Calculated properties

compound	system	functional	calculated E$_{gap}$ (thin slab, incl. surface states, before reaction) [eV]	pre-reaction highest occupied energy level of the slab with respect to vacuum [eV]	pre-reaction lowest unoccupied energy level of the slab with respect to vacuum [eV]	calculated electronic band gap of the thin slab model at the end of the step, including surface states, with any evolved gas removed [eV]	highest occupied orbital energy ε$_{HOMO}$ of the slab relative to E$_{vac}$ (post-step, any volatile product removed) [eV]	bottom of the slab's unoccupied states relative to vacuum at the end of the step, with any evolved gas removed [eV]
α-quartz SiO$_2$(10$\bar{1}$0) surface with 7.6 vicinal Si-OH groups per nm²	etch step (*O)Si(OH)3 + H2O(g) → *OH + Si(OH)4(g) (H2O breaking the last Si-O back bond; once the site has reacted with 2 H2O), periodic slab with a lateral area of 1.31 nm²	HSE06-D3(BJ)//r²SCAN+rVV10	7.48	-8.95	-1.46	7.41	-9.27	-1.85